Calculated properties

rhombohedral CdS in R3m by DFT (r2SCAN) → static dielectric constant 9.0 [lab value: CdS (wurtzite, zincblende): static permittivity 8.9 (300 K)]
rhombohedral SrAu₂Cd in R3̄m by DFT-PBEsol → bulk modulus 53 GPa